Simulation summary

DFT-r2SCAN run on monoclinic O12 Ru2 Yb5 in C2/m, monoclinic finished: VB effective density of states at 300 K = 4.5e+20 cm^-3, energy offset ΔE to the next same-spin valence band = 0.00 eV, separation of the valence-band edges of the two spin channels = 0.02 eV
DFT-r2SCAN run on monoclinic Cs3CmF6 in P2_1/c, monoclinic finished: mean Bader charge on cesium atoms = 0.92 e, average Bader charge of Cm = 2.27 e, mean Bader charge on fluorine atoms = -0.84 e